| Crystal | Space group | Theory | Modulus of rigidity [GPa] | E-modulus [GPa] | Poisson's ratio | Calculated density [g/cc] | Bulk modulus [GPa] | Universal elastic anisotropy (AU) |
|---|---|---|---|---|---|---|---|---|
| WRh3Al2 | No. 123 | r2SCAN | 143 | 359 | 0.26 | 11.1 | 249 | 0.18 |
| TiVO4 | Cm | r²SCAN+U | 62.7 | 168 | 0.34 | 3.99 | 168 | 0.97 |
| Hf6GaBi2 | No. 189 | r2SCAN | 56.0 | 145 | 0.29 | 13.1 | 113 | 0.14 |
| C9H6FeO8 | No. 2 | r²SCAN+rVV10 | 6.0 | 15.5 | 0.29 | 1.83 | 11.8 | 2.0 |
| Sc5Co2Au | No. 140 | r2SCAN | 13.9 | 39.4 | 0.42 | 5.93 | 80.9 | 4.1 |
| La3Sn7 | No. 65 | r2SCAN | 29.6 | 75.3 | 0.27 | 7.18 | 53.5 | 0.69 |
| Ca2FeTaO6 | No. 11 | r²SCAN+U | 94.5 | 240 | 0.27 | 5.84 | 173 | 0.08 |
| Zr3FeRh2 | No. 123 | r2SCAN | 43.8 | 120 | 0.37 | 8.57 | 153 | 0.15 |
| Ca2Pd3ZnGe4 | No. 115 | r2SCAN | 26.2 | 71.9 | 0.37 | 6.67 | 91.2 | 0.46 |
| Ba2Zn2AsPO | Cm | r2SCAN | 34.5 | 86.5 | 0.25 | 5.65 | 57.6 | 0.44 |
| AgGeBO4 | No. 82 | r2SCAN | 41.1 | 111 | 0.35 | 5.08 | 126 | 0.29 |
| Rb4B9S9 | No. 2 | r2SCAN | 6.5 | 17.1 | 0.31 | 2.43 | 14.3 | 1.3 |